First-principles data

Cu substituting for Ru at the coincidence interface of RuAl(110) with Ti(0001), substituting on the most open Ru site, one solute atom per 1.26 nm², matched at 10:18 surface cells, rotated by 5.3°, Ti strained by -2.2% and -4.2% | r²SCAN (remark: not checked against measurements; an idealized interface, with no sites tried inside the Ti) | segregation energy from a substitutional site in bulk RuAl (negative if bound) 0.48 eV
Ru self-diffusion along the coincidence interface of Ru(0001) with Al-terminated α-Al2O3(0001), matched at 3:1 surface cells, rotated by 30°, Al2O3 strained by -1.6% and -1.6% | RPBE (remark: the same calculation in r2SCAN missed its lab check; an idealized interface; not relaxed in its magnetic state; the cell's two interfaces act on each other across the thin layer) | migration barrier of the Ru vacancy (along [2-1-10]) 2.18 eV | migration barrier of the Ru vacancy (along [01-10]) 2.18 eV
δ-ZnCl2(100), ligand transfer Cl* + Al(CH3)3 → CH3* + AlCl(CH3)2, which hands CH3 to a top Zn atom (originally bonded to 4 Cl), 1.82 nm² cell | rev-vdW-DF2//r²SCAN+rVV10 (remark: r2SCAN+rVV10 missed its lab check on barriers) | reverse barrier (from the adsorbed products) 0.06 eV
amorphous gallium zinc oxide with an atomic Ga:Zn ratio of 5:1, Ga atom (with a share of the trapped electrons; neighbours O at 1.84, 1.84 and 1.87 Å; nearest metal Ga at 2.40 Å; 1.68 Å from the defect) at an O vacancy (charge 0; the missing O was bonded to 2 Ga and 1 Zn; nearest metals Ga at 1.6 Å, Ga at 1.7 Å, Zn at 2.6 Å, Ga at 3.0 Å and Ga at 3.3 Å) | r²SCAN (remark: a learned potential made the glass) | gain of s electrons in the atom's sphere (relative to the same atom without the defect) 0.08
amorphous In-Zn oxide (In:Zn = 2:1), In atom (bonded to 5 O at 2.09 to 2.31 Å), defect-free, quenched sample 8 | LAK on r²SCAN geometries (remark: such values missed their lab check, which had only other elements; a learned potential made the glass) | quadrupole coupling C_Q of ¹¹⁵In 209 MHz
α-cristobalite SiO<sub>2</sub>(101) with a single-silanol density of 4.9 nm⁻², band of the Si-O stretch of OH bonded to Ga and Si (one mode per cell) at the reacting site after the step O-SiMe3* + GaMe3 → O-GaMe2* + SiMe4 (earlier: SiMe3(NMe2) binds at O-H and loses NMe2 as HNMe2), computational cell 1.6 nm² in area | r²SCAN+rVV10 (remark: the product may have lower forms) | mean length of the stretching bonds 1.662 Å | Cartesian force constant between the bond's two atoms (along the bond) 20.6 eV/Å²
Zn/Ta co-substituted anatase TiO<sub>2</sub> with 1 Zn and 2 Ta on the Ti sublattice per 16 f.u., lowest in energy of the arrangements tried, relaxed to σ<sub>ij</sub> = 0, P-4m2 space group, indexed on the ideal anatase cell with a ≤ b | GGA-PBEsol (remark: the same calculation in PBEsol on the r2SCAN+rVV10 structure missed its lab check) | optical permittivity along a 6.49 | optical permittivity along b 6.49 | optical permittivity along c 5.87
Ta at the Σ9 symmetric tilt boundary with GB plane (114) and tilt axis [1-10] in bcc W, substituted for W where the boundary is most open, one solute atom per 0.85 nm² of grain boundary | r²SCAN (remark: this method missed its lab check) | segregation energy from a substitutional site in bulk W (negative if bound) -0.67 eV
Re diffusion along the coincidence interface of Mo(110) with Ti-terminated TiN(111), matched at 14:13 surface cells, rotated by 0.8°, TiN strained by 0.2% and -2.7% | r²SCAN (remark: this method missed its lab check; an idealized interface) | segregation energy from its most stable site in bulk Mo (negative if bound) -0.32 eV
monoclinic HfO<sub>2</sub> (space group P2<sub>1</sub>/c, monoclinic), In atom occupying a Hf lattice site next to a Nb atom occupying a Hf lattice site, charge +1, spin 1/2, about C1 symmetry, nucleus: In with 7 O at 2.09 to 2.34 Å, part of the defect, 2.21 Å from the atom with the most spin | DD-PBE0 on HSE06 geometries (remark: the isotropic part lacks core polarization) | isotropic ¹¹⁵In hyperfine coupling a -68.4 MHz | axial ¹¹⁵In hyperfine coupling b (A∥ = a + 2b) -1.64 MHz
the reaction AlH(CH3)2* → Al(CH3)2* + H* on Al-terminated RuAl(100) precovered with 22.3 Ru per nm², 1.07 nm² cell | optB88-vdW//rev-vdW-DF2 (remark: the same calculation in rev-vdW-DF2 missed its lab check on clean surfaces' barriers; a bond is so stretched that an adsorbate may be little more than its pieces; the program warned about an electronic state; an adsorbed state may be short-lived; it may split as it lands; the layer has a lower arrangement that the search missed; the layer is metastable; the top lies below the separated reactants or products) | activation barrier from the adsorbed reactant -0.01 eV
amorphous indium zinc oxide with an atomic In:Zn ratio of 1:5, O atom (neighbours Zn at 1.94 Å (which has 4 O), Zn at 2.02 Å (4 O), Zn at 2.10 Å (4 O), In at 2.11 Å (5 O)), quenched, defect-free, sample ID 3, 1 eV broadening applied, energy calibrant: measured ZnO peak | r²SCAN with a full core hole (remark: not checked against measurements; a learned potential made the glass) | peak cross-section of the O K-edge absorption (1st of 4 peaks) 0.70 Mb | peak cross-section of the O K-edge absorption (2nd of 4 peaks) 0.77 Mb | peak cross-section of the O K-edge absorption (3rd of 4 peaks) 0.93 Mb | peak cross-section of the O K-edge absorption (4th of 4 peaks) 0.94 Mb
the product complex of the gas-phase ligand exchange IrCl3 + SiH(CH3)3 → IrHCl2 + SiCl(CH3)3, triplet | ωB97X-D3(BJ) | Ir-Cl distance (bond that the reaction breaks) 2.60 Å | Ir-Cl Mayer bond order (bond that the reaction breaks) 0.28 | Si-H distance (bond that the reaction breaks) 4.73 Å | Si-H Mayer bond order (bond that the reaction breaks) 0.00 | Ir-H distance (bond that the reaction forms) 1.53 Å | Ir-H Mayer bond order (bond that the reaction forms) 0.96
argutite (GeO<sub>2</sub>), Hg atom occupying a Ge lattice site, charge +1, spin 1/2, about D2h symmetry, nucleus: O with 2 Ge at 1.87 to 1.94 Å and 1 Hg at 2.00 Å, 2.0 Å from the atom with the most spin, mean of 4 alike | HSE | net p spin on the atom (in its PAW sphere) 0.041 electrons
zinc-blende AlAs, C atom occupying an As lattice site next to an As vacancy, charge +2, atom: C with 4 Al at 1.95 to 2.05 Å, part of the defect | r²SCAN ΔSCF (remark: such values missed their lab check; one k-point can split like atoms by about 0.3 eV) | core-level C 1s binding-energy shift (relative to C on As's site at charge -1) 0.99 eV | initial-state part of the C 1s shift (relative to C on As's site at charge -1) 0.99 eV | final-state (screening) part of the C 1s shift (relative to C on As's site at charge -1) 0.00 eV
ordered Hf<sub>0.5</sub>Zr<sub>0.5</sub>O<sub>2</sub> (space group Pc, monoclinic), Au atom occupying a Hf lattice site, total magnetic moment 0 μB for q = +1 and 1 μB for q = 0 | r²SCAN (remark: from an extrapolated curve; such barriers missed their lab check, and real ones can be far lower) | classical capture barrier from the configuration-coordinate curves (electron capture at charge +1) 1.45 eV
Co(Me-amd)2 adsorbed on Co/Si-terminated CoSi(100) precovered with 2.6 N(CH3)2 per nm², 1.56 nm² cell, Me-amd: N,N'-dimethylacetamidinate | optB88-vdW//rev-vdW-DF2 (remark: the same calculation in rev-vdW-DF2 missed its lab check on clean surfaces) | adsorption energy (negative if bound) -2.89 eV | change in adsorption energy from the clean surface (positive if weaker) 2.00 eV
the aqueous cleavage of the Si-O bond of Si(C2H5)(CH3)2-OSiH3 (a cluster model of a silylated oxide or low-k film) by F⁻, 3 further explicit waters, etchant at 1 mol/L, associative path | ωB97M-V/SMD//B3LYP-D4 (remark: this method missed its lab check) | Gibbs energy of the reactant complex relative to the separated reactants (25 °C) 37.8 kJ/mol | Gibbs energy of the first transition state relative to the separated reactants (Si-F forms, 25 °C) 88.9 kJ/mol | Gibbs energy of the intermediate relative to the separated reactants (adduct, 25 °C) 76.6 kJ/mol | Gibbs energy of the second transition state relative to the separated reactants (Si-O breaks, 25 °C) 82.8 kJ/mol | Gibbs energy of the product complex relative to the separated reactants (25 °C) 54.4 kJ/mol
hydroxylated (0001) surface of α-Al<sub>2</sub>O<sub>3</sub> with a bridging OH density of 15.3 nm⁻², etch step *Al + *OH + HF(g) + HF(g) → *Al-F + HF(g) + H2O(g) (HF turning OH into H2O, with a second HF as the proton's relay), periodic surface cell, 1.37 nm² in area | rev-vdW-DF2//r²SCAN+rVV10 (remark: not checked against measurements; a barrierless path may exist; a higher saddle may lie on the way; a lower path may exist; a surface atom is also pulled from its site; the saddle covers only a later part of the step) | activation barrier (from the adsorbed state) 1.64 eV | transition-state energy (relative to the separated reactants) 0.07 eV
InGaZnO<sub>4</sub> (amorphous, 6.9 surface OH per nm²), surface Ga atom (bonded to 3 O, and to N of the adsorbate; 0.9 Å below the adsorbate-free surface's top heavy atom) beside the adsorbed product of the step O-H* + O-W(NtBu)2(NMe2)* → (O)2W(NtBu)2* + HNMe2 (earlier: W(NtBu)2(NMe2)2 binds at O-H and loses NMe2 as HNMe2), θ = 0.86 nm⁻² | HSE06 ΔSCF on r²SCAN+rVV10 geometries (remark: its lab check passed, but had no case like this; one small patch, and a learned potential made the glass; the surface is metastable, as it has a lower form; its calibration, in a metal, may not carry over; the product may have lower forms) | core-level Ga 2p3/2 binding energy (from the vacuum level of the adsorbate-free surface, calibrated to one measured line) 1122.31 eV
anatase TiO2 (space group I41/amd), N on O's site next to N on O's site, charge -1, spin 1/2, about C1 symmetry, nucleus: Ti with 2 N at 1.87 to 1.96 Å and 4 O at 1.96 to 2.04 Å, 1.96 Å from the atom with the most spin | DD-PBE0 on HSE06 geometries (remark: this charge is never the stable one) | isotropic ⁴⁷Ti hyperfine coupling a 2.78 MHz | axial ⁴⁷Ti hyperfine coupling b (A∥ = a + 2b) -0.34 MHz | quadrupole coupling eQVzz/h of ⁴⁷Ti 25.5 MHz | net spin on the atom (in its Voronoi cell) -0.045 electrons
one adsorbed ruthenium atom at a step with a triangular microfacet (B type) on the (0001) surface of rhenium | r²SCAN+rVV10 | energy at the step's foot relative to the terrace -0.730 eV
bilayer of GaSe-type GaInTe2 (Te-Ga-In-Te from the bottom) on GaSe-type GaInTe2 (Te-In-Ga-Te from the bottom) in AbbA BccB stacking, stacking sequence read from the bottom up, capital letters denote anions | rev-vdW-DF2 (remark: not checked against measurements) | electrostatic potential step (vacuum above minus below) -57.5 mV | interlayer shear mode of rigid layers 12.9 cm-1 | interlayer breathing mode of rigid layers 20.6 cm-1 | mean electrostatic potential at the upper layer's atoms minus the lower's -59.3 mV
Na<sub>2</sub>Si<sub>2</sub>O<sub>5</sub> with an amorphous structure, reaction Na-O + H2 → Na-H + H-O of one molecule with one Na-O bond, single typical site, bond length 2.24 Å, first shell of target Na: 5 O, of leaving O: 1 Si and 3 Na, angles to the bond at O: 86°, 116°, 120° | r²SCAN+rVV10 (remark: this method missed its lab check on reaction energies; a learned potential made the glass; other bonds change too; the search is unsure in glasses with a metal; the attacked bond doesn't fully break; includes a lasting rearrangement of the glass) | free energy of reaction (each gas at 1 bar, 25 °C) 1.93 eV | free energy of reaction (each gas at 1 bar, 400 °C) 2.43 eV | free energy of reaction (each gas at 1 bar, 900 °C) 3.09 eV
Ru (space group P6<sub>3</sub>/mmc, hexagonal), randomly placed Nb atoms on Ru sites, c = 3.1/100 per lattice site | LDA on PBEsol geometries | density of states at the Fermi level 0.81 states/(eV atom)
amorphous gallium zinc oxide with an atomic Ga:Zn ratio of 1:5, Ga atom (neighbours O at 1.81, 1.82 and 1.82 Å; H at 1.74 Å; nearest metal Ga at 3.03 Å; 1.74 Å from the defect) at an O vacancy holding one H (charge +1; as H on metal; the missing O was bonded to 2 Ga and 1 Zn; nearest metals Ga at 1.9 Å, Ga at 2.0 Å, Zn at 2.6 Å, Zn at 3.0 Å and Zn at 3.4 Å) | LAK ΔSCF on r²SCAN geometries (remark: not checked against measurements; a learned potential made the glass; without the cell's charged background, about 0.2 eV higher per unit of positive charge) | core-level Ga 2p binding-energy shift (relative to its element's mean in the defect-free film) 0.42 eV
polar orthorhombic HfO<sub>2</sub> (space group 29) with cation-site Ba at 6.25% and compensating O vacancies on 3.12% of the O sublattice, Hf<sub>30</sub>Ba<sub>2</sub>O<sub>62</sub> SQS supercell, one configuration, matched to the polar phase's (001) plane at +2% biaxial strain, own lowest-energy orientation | GGA-PBEsol (remark: not checked against measurements) | shortest edge of the pseudocubic cell 4.975 Å | middle edge of the pseudocubic cell 5.117 Å | longest edge of the pseudocubic cell 5.379 Å
third transition state in the aqueous cleavage of the Si-N bond of Si(OSiH3)3-NHSiH3 (a cluster model of silicon oxynitride) by HF2⁻ with NH4⁺, 3 further explicit waters, etchant at 1 mol/L, its parts already together, associative path; at this point: Si-N breaks | B3LYP-D4/C-PCM | Si-N distance (bond to the leaving group) 2.528 Å | magnitude of the imaginary frequency 152 cm-1
amorphous In-Ga oxide (In:Ga = 1:1), O atom (bonded to 2 In and 1 Ga; 2.91 Å from the defect) at interstitial H (charge -1; as H on metal; nearest metals In at 1.8 Å, In at 2.0 Å, Ga at 3.1 Å, Ga at 3.5 Å and Ga at 3.7 Å) | LAK on r²SCAN geometries (remark: such values missed their lab check; a learned potential made the glass; usually not the lowest form at this charge) | quadrupole coupling C_Q of ¹⁷O 4.06 MHz
gaseous NiH(dmamp), name: (1-dimethylamino-2-methyl-2-propoxo)hydridonickel | ωB97M-V//ωB97X-D3(BJ) | Ni 3d share of the extra electron's orbital in the relaxed anion 90 % | O 2p share of the extra electron's orbital in the relaxed anion 5 % | root-mean-square radius of the extra electron's orbital in the relaxed anion 1.0 Å
amorphous gallium zinc oxide with an atomic Ga:Zn ratio of 2:1, Zn atom (bonded to 4 O; 3.36 Å from the defect) at an O vacancy (charge 0; the missing O was bonded to 3 Ga; nearest metals Ga at 1.5 Å, Ga at 1.9 Å, Ga at 2.2 Å, Ga at 3.1 Å and Zn at 3.4 Å) | r²SCAN (remark: not checked against measurements; a learned potential made the glass; includes a lasting rearrangement of the glass; with the core hole its sign may differ) | initial-state Zn 1s binding-energy shift (relative to its element's mean in the defect-free film) 0.03 eV | initial-state Zn 1s binding-energy shift (relative to the same atom without the defect) 0.15 eV
TiC (space group Fm-3m, cubic), vacancy-assisted Bi migration, substitutional on the Ti site, paired with V_Ti | PBEsol on r²SCAN geometries (remark: not checked against measurements) | solute-vacancy binding energy (positive if they attract) 3.24 eV